First-principles data

We ran r2SCAN+U on monoclinic Sc₂Ti₄O₉ in Cc and found that its elastic tensor component C11 is 313 GPa, its elastic tensor component C12 is 155 GPa, its elastic tensor component C13 is 143 GPa, its elastic tensor component C22 is 314 GPa, its elastic tensor component C23 is 137 GPa and its elastic tensor component C33 is 253 GPa.

We ran DFT-r2SCAN on Y3Co4 in Immm and found that its elastic tensor component C11 is 153 GPa, its elastic tensor component C12 is 50.6 GPa, its elastic tensor component C13 is 69.3 GPa, its elastic tensor component C22 is 133 GPa, its elastic tensor component C23 is 63.3 GPa and its elastic tensor component C33 is 117 GPa.

We ran DFT-r2SCAN on monoclinic PdAu₂Sn₄ in C2/m and found that its elastic tensor component C44 is 30.1 GPa, its elastic tensor component C55 is 37.9 GPa, its elastic tensor component C66 is 33.3 GPa, its elastic tensor component C15 is -12.9 GPa, its elastic tensor component C25 is -0.1 GPa and its elastic tensor component C35 is 9.1 GPa.

We ran DFT-r2SCAN on monoclinic Ca₂PtGa in P2₁/m and found that its elastic tensor component C11 is 84.1 GPa, its elastic tensor component C12 is 43.1 GPa, its elastic tensor component C13 is 32.4 GPa, its elastic tensor component C22 is 74.9 GPa, its elastic tensor component C23 is 38.6 GPa and its elastic tensor component C33 is 68.0 GPa.

We ran r2SCAN+U on Ni2ScAsO6 in R3 and found that its elastic tensor component C11 is 345 GPa, its elastic tensor component C12 is 150 GPa, its elastic tensor component C13 is 130 GPa, its elastic tensor component C33 is 324 GPa, its elastic tensor component C44 is 109 GPa and its elastic tensor component C14 is -3.4 GPa.

When Pu2C3-type Ce₂C₃ is calculated with DFT-r2SCAN, the elastic tensor component C11 is 222 GPa, the elastic tensor component C12 is 72.0 GPa and the elastic tensor component C44 is 74.2 GPa.

When triclinic C₁₄H₁₁GdN₂O₁₁ in P-1 is calculated with r2SCAN+rVV10, the elastic tensor component C24 is 4.9 GPa, the elastic tensor component C25 is -9.1 GPa, the elastic tensor component C26 is -5.2 GPa, the elastic tensor component C34 is 2.4 GPa, the elastic tensor component C35 is -6.2 GPa and the elastic tensor component C36 is -3.2 GPa.

When triclinic ordered Sr₁.₅Ca₀.₅NiWO₆ in P1 is calculated with r2SCAN+U, the elastic tensor component C11 is 256 GPa, the elastic tensor component C12 is 102 GPa, the elastic tensor component C13 is 119 GPa, the elastic tensor component C22 is 243 GPa, the elastic tensor component C23 is 106 GPa and the elastic tensor component C33 is 243 GPa.

We ran r2SCAN+rVV10 on rhombohedral Ag₇SbTe₆ in R3 and found that its elastic tensor component C15 is 3.9 GPa.

When Mg4NiRh3 in R-3m is calculated with DFT-r2SCAN, the elastic tensor component C11 is 215 GPa, the elastic tensor component C12 is 79.8 GPa, the elastic tensor component C13 is 67.7 GPa, the elastic tensor component C33 is 228 GPa, the elastic tensor component C44 is 54.2 GPa and the elastic tensor component C14 is -16.8 GPa.

When monoclinic Zn₂CoF₆ in C2/c is calculated with r2SCAN+U, the elastic tensor component C44 is 20.1 GPa, the elastic tensor component C55 is 41.8 GPa, the elastic tensor component C66 is 35.8 GPa, the elastic tensor component C15 is -15.9 GPa, the elastic tensor component C25 is 2.1 GPa and the elastic tensor component C35 is -2.8 GPa.

When cubic HoNi₄Cd in F-43m is calculated with DFT-r2SCAN, the elastic tensor component C11 is 227 GPa, the elastic tensor component C12 is 110 GPa and the elastic tensor component C44 is 78.9 GPa.

We ran DFT-r2SCAN on monoclinic Cr₃FeAs₄ in P2/m and found that its elastic tensor component C44 is 39.2 GPa, its elastic tensor component C55 is 87.3 GPa, its elastic tensor component C66 is 87.4 GPa, its elastic tensor component C15 is -3.6 GPa, its elastic tensor component C25 is 0.7 GPa and its elastic tensor component C35 is -2.7 GPa.

We ran DFT-r2SCAN on tetragonal Pt₂AgIn in P4/mmm and found that its elastic tensor component C11 is 229 GPa, its elastic tensor component C12 is 136 GPa, its elastic tensor component C13 is 152 GPa, its elastic tensor component C33 is 227 GPa, its elastic tensor component C44 is 73.4 GPa and its elastic tensor component C66 is 75.2 GPa.

When monoclinic Ba₂Ir₂Sn₂B in C2/m is calculated with DFT-r2SCAN, the elastic tensor component C44 is 26.2 GPa, the elastic tensor component C55 is 18.6 GPa, the elastic tensor component C66 is 21.5 GPa, the elastic tensor component C15 is -2.6 GPa, the elastic tensor component C25 is 3.1 GPa and the elastic tensor component C35 is -12.3 GPa.

We ran r2SCAN+rVV10 on C8H16N2O3 in P-1 and found that its elastic tensor component C45 is -2.2 GPa, its elastic tensor component C46 is -0.4 GPa and its elastic tensor component C56 is -0.5 GPa.